## a-Ga2O3, O atom (neighbours Ga at 1.84 Å (which has 4 O), Ga at 1.85 Å (4 O), Ga at 2.13 Å (5 O)), non-defective cell, melt-quench realization 7, spectrum broadened by 1 eV, photon energies calibrated using the experimental ZnO peak
LAK with a full core hole on r²SCAN geometries results
remark: such values missed their lab check; a learned potential made the glass
onset of the O K-edge absorption (where the cross-section reaches 0.25 Mb): 532.54 eV
centroid of the O K-edge absorption (over 528 to 548 eV): 538.78 eV
peak energy of the O K-edge absorption (1st of 4 peaks): 534.3 eV
peak energy of the O K-edge absorption (2nd of 4 peaks): 538.3 eV
peak energy of the O K-edge absorption (3rd of 4 peaks): 543.7 eV
peak energy of the O K-edge absorption (4th of 4 peaks): 546.8 eV

## amorphous In-Ga-Zn-O (In:Ga:Zn = 5:1:6), O atom (neighbours Zn at 2.01 Å (which has 5 O), Zn at 2.02 Å (4 O), Zn at 2.12 Å (4 O), In at 2.21 Å (5 O)), non-defective cell, melt-quench realization 7, spectrum broadened by 1 eV, photon energies calibrated using the experimental ZnO peak
LAK with a full core hole on r²SCAN geometries results
remark: such values missed their lab check; a learned potential made the glass
onset of the O K-edge absorption (where the cross-section reaches 0.25 Mb): 531.39 eV
centroid of the O K-edge absorption (over 528 to 548 eV): 538.29 eV
peak energy of the O K-edge absorption (1st of 2 peaks): 533.7 eV
peak energy of the O K-edge absorption (2nd of 2 peaks): 536.2 eV

## amorphous In-Ga oxide (In:Ga = 3:1), O atom (neighbours Ga at 1.95 Å (which has 6 O), In at 2.00 Å (4 O), In at 2.08 Å (5 O)), defect-free, quenched sample 5, 1 eV broadening, energy scale calibrated to ZnO's measured peak
LAK with a full core hole on r²SCAN geometries results
remark: such values missed their lab check; a learned potential made the glass
onset of the O K-edge absorption (where the cross-section reaches 0.25 Mb): 531.13 eV
centroid of the O K-edge absorption (over 528 to 548 eV): 538.56 eV
peak energy of the O K-edge absorption (1st of 5 peaks): 532.4 eV
peak energy of the O K-edge absorption (2nd of 5 peaks): 535.1 eV
peak energy of the O K-edge absorption (3rd of 5 peaks): 538.4 eV
peak energy of the O K-edge absorption (4th of 5 peaks): 540.5 eV

## amorphous Ga-Zn oxide (Ga:Zn = 5:1), O atom (neighbours Ga at 1.91 Å (which has 5 O), Zn at 1.92 Å (5 O), Ga at 2.07 Å (5 O), Zn at 2.13 Å (5 O); 3.68 Å from the defect) at an O vacancy (charge 0; the missing O was bonded to 3 Ga; nearest metals Ga at 1.6 Å, Ga at 1.7 Å, Ga at 2.1 Å, Zn at 2.8 Å and Ga at 3.0 Å), 1 eV broadening, energy scale calibrated to ZnO's measured peak
LAK with a full core hole on r²SCAN geometries results
remark: such values missed their lab check; a learned potential made the glass
onset of the O K-edge absorption (where the cross-section reaches 0.25 Mb): 531.89 eV
centroid of the O K-edge absorption (over 528 to 548 eV): 539.08 eV
peak energy of the O K-edge absorption (1st of 4 peaks): 534.5 eV
peak energy of the O K-edge absorption (2nd of 4 peaks): 536.3 eV
peak energy of the O K-edge absorption (3rd of 4 peaks): 538.6 eV
peak energy of the O K-edge absorption (4th of 4 peaks): 540.3 eV